Crystal, Symmetry, Case, Functional, Remark, Result
cubic Y2O3, Ia-3, "N on O's site next to a vacancy of Y, charge -3, spin 1/2, on the Y site with 6 O at a mean 2.28 Å, about C1 symmetry, nucleus: O with 4 Y at 2.22 to 2.38 Å, 2.89 Å from the atom with the most spin", HSE06, -, net p spin on the atom (in its PAW sphere) 0.015 electrons
vanadium nitride, P6̄m2, "solute Pt atoms, Δμ_i ≤ 0 and vacancy E_f ≥ 0 as the only bounds on the rich limits, no limits from other compounds", RPBE on r2SCAN geometries, the same calculation in r2SCAN missed its lab check; may not be converged with the cell's size; this route is in doubt, "equilibrium activation energy of diffusion by N vacancies, from its most stable site (V-rich) 4.33 eV; equilibrium activation energy of diffusion by N vacancies, from its most stable site (N-rich) 10.17 eV"
sinoite (disilicon dinitride oxide), -, "B_Si-N_O pair, charge 0, spin 1, about C1 symmetry, nucleus: N with 1 B at 1.59 Å and 1 Si at 1.80 Å, part of the defect and with the most spin", HSE06, -, principal ¹⁴N hyperfine value (smallest in size) -15.6 MHz; principal ¹⁴N hyperfine value (middle in size) 44.4 MHz; principal ¹⁴N hyperfine value (largest in size) 45.9 MHz; core-polarization part of the isotropic ¹⁴N hyperfine coupling -40.2 MHz
magnesium oxide, Fm3̄m, "point defect Co_Mg, total magnetic moment 2 μB for q = +1 and 3 μB for q = 0, metastable configuration at q = +1", HSE06, a lower electronic state was found; such values missed their lab check, emission width at 0 K (electron capture at charge +1) 0.81 eV
perovskite BaTiO3 with 2 Ca for Ba and 2 Hf for Ti in 8 formula units, -, "one quasi-random cell, stress-free", r2SCAN+rVV10, not checked against measurements, energy relative to 0.75 perovskite BaTiO3 + 0.25 perovskite CaHfO3 114.9 meV per formula unit
gallium arsenide, F4̄3m, "Ge_As at the Ga-core Lomer edge dislocation, Burgers vector 1/2⟨110⟩, line along ⟨110⟩, glide plane (001), core structure: 5/7 ring, one defect per 16.0 Å of line", HSE06 on r2SCAN geometries, "the same calculation in r2SCAN missed its lab check in Si; may be much too strong, as the cell's other dislocations add to the shear; includes the potential of a charged line, which depends on the cell; the crystal between the cell's cores is strongly sheared", "binding energy to the dislocation (positive if they attract, charge -1) 0.31 eV"
monoclinic zirconia, P2₁/c, "Cl_O-La_Zr pair, charge -1, spin 1/2, on the O site with 3 Zr at a mean 2.09 Å, about C1 symmetry, nucleus: Cl with 2 Zr at 2.46 to 2.49 Å, 2 O at 2.60 to 2.67 Å and 1 La at 2.78 Å, part of the defect, 2.49 Å from the atom with the most spin", DD-PBE0 on HSE06 geometries, "the sign means little, as η is near 1", quadrupole coupling eQVzz/h of ³⁵Cl -12.0 MHz
3C-silicon carbide, -, "C_Si-N_C pair, 3C polytype, charge +1, C3v symmetry, local vibrational mode: the only one, 2-fold degenerate", r2SCAN, may lie within the host's longitudinal optical band, "share of the mode's kinetic energy (on the defect's C) 0.49; share of the mode's kinetic energy (on a C 1.53 Å from the defect's C) 0.11; share of the mode's kinetic energy (on a C 1.54 Å from the defect's C, the higher in share of 2 such) 0.10; share of the mode's kinetic energy (on a C 1.54 Å from the defect's C, the lower in share of 2 such) 0.10"
silanol-terminated α-quartz SiO₂(0001) slab (geminal SiOH: 9.7 nm⁻²), -, "surface O atom (bonded to H and Si, and to S of the adsorbate; donating an H bond to O; 0.2 Å below the adsorbate-free surface's top heavy atom) beside adsorbed atomic S, coverage 0.70 × 10¹⁴ cm⁻²", PBEsol ΔSCF on r2SCAN+rVV10 geometries, "its lab check passed, but had no case like this; at best metastable, as a reacted form is lower", "core-level O 1s binding energy (from the vacuum level of the adsorbate-free surface, calibrated to one measured line) 539.48 eV; core-level O 1s binding-energy shift (relative to the substrate's own line) 1.50 eV"
zinc-blende Ge₀.₅Si₀.₅, -, "point defect S_Ge, ordered structure, neutral charge state", HSE06 (partly with r2SCAN force constants) + T-matrix and Boltzmann transport, "the same calculation in r2SCAN missed its lab check; rough, as its electronic state depends on the k-points; the real, disordered material conducts heat much less well; rough, as a distortion around the defect is nearly unstable; the force constants are rough", lattice thermal conductivity at 300 K (1e17 defects/cm³) 128 W/(m K); lattice thermal conductivity at 300 K (1e18 defects/cm³) 105 W/(m K); lattice thermal conductivity at 300 K (1e19 defects/cm³) 63.4 W/(m K); lattice thermal conductivity at 300 K (1e20 defects/cm³) 24.1 W/(m K)
protolytic elimination of HF from IrF₅I + HI to form IrF₄I₂ in the gas phase, -, -, transition-state theory with Eckart tunneling on PW6B95-D3(BJ)//ωB97X-D3(BJ), "the same calculation in ωB97M-V missed its lab check on rates; overstated, as the saddle lies below the reactants; another path may be far faster; strong spin-orbit coupling is left out", "log10 of the rate constant in cm³ molecule⁻¹ s⁻¹ (100 °C, high-pressure limit) -12.6; log10 of the rate constant in cm³ molecule⁻¹ s⁻¹ (200 °C, high-pressure limit) -12.7; log10 of the rate constant in cm³ molecule⁻¹ s⁻¹ (300 °C, high-pressure limit) -12.6; log10 of the rate constant in cm³ molecule⁻¹ s⁻¹ (400 °C, high-pressure limit) -12.6"
(112̄0) face of alpha-AlF₃, -, "ligand transfer F* + SiCl4 → Cl* + SiFCl3, which hands Cl to a top Al atom (originally bonded to 5 F), 1.39 nm² slab cell", transition-state theory on ωB97M-V//r2SCAN+rVV10, r2SCAN+rVV10 missed its lab check on barriers; the products lie above the transition state, "log10 of the rate of crossing the barrier in s⁻¹ (from the gas at 1 Torr, per free site, 150 °C) 4.2; log10 of the rate of crossing the barrier in s⁻¹ (from the gas at 1 Torr, per free site, 250 °C) 3.4; log10 of the rate of crossing the barrier in s⁻¹ (from the gas at 1 Torr, per free site, 350 °C) 2.9; log10 of the rate constant of crossing the barrier in s⁻¹ (from the adsorbed state, 150 °C) 8.0; log10 of the rate constant of crossing the barrier in s⁻¹ (from the adsorbed state, 250 °C) 8.7; log10 of the rate constant of crossing the barrier in s⁻¹ (from the adsorbed state, 350 °C) 9.2"
H-free amorphous silicon oxycarbide with 9 at.% C (Si₄₂C₁₀O₆₄ model), -, "reaction Si-O + HBr → Si-Br + H-O of one molecule with one Si-O bond, before reaction, molecule next to a 1.63 Å scissile bond chosen as representative, where the attacked silicon has 4 O ligands and the leaving oxygen binds 2 Si at 134° to the bond", r2SCAN+rVV10, the glass is a bond-switching model, distance from the attacked Si to the leaving O 1.63 Å; distance from the attacked Si to the molecule's Br 5.59 Å; distance from the molecule's Br to the transferred H 1.43 Å; distance from the leaving O to the transferred H 6.56 Å
fluorine-terminated m-HfO₂(1̄11) with a F surface density of 18.3 nm⁻², -, "reaction HfCl3* + F* + SiCl4(g) → HfCl4* + SiFCl3(g) at a top Hf atom (originally bonded to 6 F; already out on the surface, 6.3 Å from its lattice site), 1.31 nm² cell of a rebuilt version of the surface", ωB97M-V//r2SCAN+rVV10, "not checked against measurements; a state may be metastable; includes a rearrangement of the surface; the surface has many rebuilt forms, and lower ones may exist; the surface is metastable, as it has a lower form", reaction energy of the ligand's uptake -0.01 eV
elementary step SiH₂Cl₂* → SiHCl₂* + H* on the Si termination of Mo₃Si(110) at 5.9 nm⁻² I precoverage, -, slab cell with a surface area of 1.35 nm², harmonic transition-state theory on optB88-vdW//rev-vdW-DF2, the same calculation in rev-vdW-DF2 missed its lab check on clean surfaces' barriers; an adsorbed state may be short-lived, "log10 of the forward rate constant in s⁻¹ (200 °C) -0.4; log10 of the forward rate constant in s⁻¹ (300 °C) 1.7; log10 of the forward rate constant in s⁻¹ (400 °C) 3.2; log10 of the backward rate constant in s⁻¹ (300 °C, per site at unit coverages) 12.9"
gas-phase ligand-exchange reaction TaH₃F₂ + SiH₄ → TaH₄F + SiH₃F, -, -, PBE0-D3(BJ)//ωB97X-D3(BJ), not checked against measurements; the saddle lies below the separated products, "activation enthalpy at 298 K (from separated reactants, singlet path) 89.5 kJ/mol"
SiH3CH3 adsorbed on Si-terminated IrSi(011) (axes b < a < c) precovered with 8.9 Cl per nm², -, 1.57 nm² cell, rev-vdW-DF2, this method missed its lab check on clean surfaces, adsorption energy (negative if bound) -0.26 eV
amorphous TeO2, -, "reaction Te-O + NH3 → Te-NH2 + H-O of one molecule with one Te-O bond, at one 2.03 Å bond picked as typical, with the attacked Te bonded to 4 O, and the leaving O to 2 Te at an angle of 123° to the bond, in the product", r2SCAN+rVV10, a learned potential made the glass; other bonds change too; the attacked bond doesn't fully break; the search may have missed a lower form, distance from the attacked Te to the leaving O 2.42 Å; distance from the attacked Te to the molecule's N 2.16 Å; distance from the molecule's N to the transferred H 3.20 Å; distance from the leaving O to the transferred H 0.98 Å
amorphous indium zinc oxide with an atomic In:Zn ratio of 1:5, -, "O atom (bonded to 2 In and 2 Zn; 3.04 Å from the defect) at an O vacancy (charge 0; the missing O was bonded to 4 Zn; nearest metals Zn at 1.6 Å, Zn at 1.8 Å, Zn at 1.8 Å, Zn at 2.2 Å and Zn at 2.7 Å)", r2SCAN, such values missed their lab check; a learned potential made the glass; it may ionize in a larger cell, quadrupole coupling C_Q of ¹⁷O 2.44 MHz; field-gradient asymmetry η 0.43
product complex for the gas-phase protonolysis reaction WH₃F₃ + H₂ → WH₄F₂ + HF, -, spin singlet, PBE0-D3(BJ)//ωB97X-D3(BJ) (ωB97X-V for some structures), not checked against measurements, enthalpy at 298 K relative to the separated reactants 93.9 kJ/mol
cuprite (cuprous oxide), -, point defect Rh_Cu, G0W0@r2SCAN + r2SCAN relaxation energies, "spin-orbit coupling matters here, and is left out; less sure for a partly filled d or f shell; not converged with the cell's size; not checked against measurements", transition level above valence band (+1/0) 0.48 eV; transition level above valence band (0/-1) 1.30 eV
B at the (202̄1)[12̄10] symmetric tilt grain boundary in hcp Ru, -, "solute in interstitial positions, 1.39 per nm² of boundary area", PBEsol + Landauer transport, the same calculation in r2SCAN missed its lab check on pure metals' clean boundaries; may not be converged, specific resistance added to the clean boundary's -0.020 fΩ m²; specific resistance 0.452 fΩ m²; mean electron reflection probability 40.3 %; Landauer conductance per area 0.8915 ×10¹⁵ S/m²
amorphous indium zinc oxide with an atomic In:Zn ratio of 2:1, -, "O atom (bonded to 2 In and 2 Zn; 3.67 Å from the defect) at an O vacancy holding one H (charge +1; as H on metal; the missing O was bonded to 3 In and 1 Zn; nearest metals In at 2.3 Å, In at 2.4 Å, In at 2.4 Å, Zn at 2.7 Å and In at 2.9 Å)", LAK on r2SCAN geometries, such values missed their lab check; a learned potential made the glass; the structure isn't a minimum in HSE06; includes a lasting rearrangement of the glass, quadrupole coupling C_Q of ¹⁷O 2.37 MHz
oxygen-vacancy–nitrogen complex near the amorphous HfO₂/amorphous SiO₂ interface (model no. 2), -, "in the amorphous HfO₂, 0.3 Å away from interface 1", r2SCAN, one site in one model; a lower structure may be missing; the passivant doesn't stay bonded at the defect; includes a wider rearrangement of the stack; its depth differs with its charge; not checked against measurements, binding energy (positive if bound) relative to a free N atom (Fermi level at the VBM of amorphous HfO2) 3.32 eV